Calculated properties

* ordered Zr0.5Ti0.5Si (Amm2): DFT (PBEsol) (remark: without LO-TO splitting) ω_max(Γ) 436 cm^-1
* Ti2Cu (I4/mmm): r2SCAN meta-GGA (remark: without LO-TO splitting) ω_max(Γ) 299 cm^-1
* ordered Cs0.25Rb0.75HSe (P1): DFT (PBEsol) (remark: without LO-TO splitting) ω_max(Γ) 2281 cm^-1
* Sb4Se3 (Pnma), at 1.5 GPa: rVV10 (remark: without LO-TO splitting) ω_max(Γ) 190 cm^-1
* rubidium hydride (RbH) (P6_3/mmc): DFT (PBEsol) (remark: without LO-TO splitting) ω_max(Γ) 761 cm^-1
* ZrTi2NbN4 (P4/mmm): DFT (PBEsol) (remark: without LO-TO splitting) ω_max(Γ) 636 cm^-1
* AlB4N5 (I-4m2), at 5 GPa: r2SCAN meta-GGA (remark: without LO-TO splitting) ω_max(Γ) 1229 cm^-1
* ScZrN2 (P4/mmm), -1% uniaxial strain along [110]: PET-OMAD-S (machine-learned potential) (remark: without LO-TO splitting) ω_max(Γ) 559 cm^-1